## CuHf3 [P4/mmm, no. 123]
HSE06 results
DOS within ~0.2 eV of E_F: 0.573 states/eV per atom
mean carrier speed at the Fermi energy: 3.016 10⁵ m/s
Hill-averaged shear modulus G_H: 58.09 GPa
E_Hill: 148.8 GPa
isotropic Poisson ratio (VRH): 0.280
longitudinal sound velocity v_l (polycrystalline): 3.905 km/s